Computed values

α-cristobalite SiO₂(101) at a hydroxyl coverage of 4.9 nm⁻² (one OH per silanol Si), reaction O-Zr(C5H5)(OH)2* + H2O → O-Zr(OH)3* + CpH (co-reactant's ligand exchange; following O-H* + ZrCp(NMe2)3 → O-Zr(C5H5)(NMe2)2* + HNMe2 and then O-Zr(C5H5)(NMe2)2* + H2O → O-Zr(C5H5)(NMe2)(OH)* + HNMe2 and then O-Zr(C5H5)(NMe2)(OH)* + H2O → O-Zr(C5H5)(OH)2* + HNMe2; the grafted Zr is bonded to one O of the surface), 1.63 nm² cell
functional: transition-state theory on r²SCAN+rVV10
remark: this method missed its lab check on barriers; a higher saddle may lie on the way; a lower path may exist
log10 of the rate of crossing the barrier in s⁻¹ (from the gas at 1 Torr, per free site, 100 °C): -0.6
log10 of the rate of crossing the barrier in s⁻¹ (from the gas at 1 Torr, per free site, 200 °C): 0.0
log10 of the rate of crossing the barrier in s⁻¹ (from the gas at 1 Torr, per free site, 300 °C): 0.4
log10 of the rate of crossing the barrier in s⁻¹ (from the gas at 1 Torr, per free site, 400 °C): 0.6
log10 of the rate constant of crossing the barrier in s⁻¹ (from the adsorbed state, 100 °C): 0.2
log10 of the rate constant of crossing the barrier in s⁻¹ (from the adsorbed state, 200 °C): 2.9